According to r2SCAN+U, goethite (iron oxyhydroxide) [Pnma] has a single-crystal elastic constant C11 of 242 GPa, a single-crystal elastic constant C12 of 83.3 GPa, a single-crystal elastic constant C13 of 78.2 GPa, a single-crystal elastic constant C22 of 275 GPa, a single-crystal elastic constant C23 of 59.0 GPa and a single-crystal elastic constant C33 of 169 GPa.
According to r²SCAN, AlZn₃Hf₄ [Pmm2] has an absorptive part of the interband relative permittivity at 0.5 eV of 52, an absorptive part of the interband relative permittivity at 0.75 eV of 30, an absorptive part of the interband relative permittivity at 1 eV of 22, an absorptive part of the interband relative permittivity at 1.25 eV of 18, an absorptive part of the interband relative permittivity at 1.5 eV of 15 and an absorptive part of the interband relative permittivity at 2 eV of 12.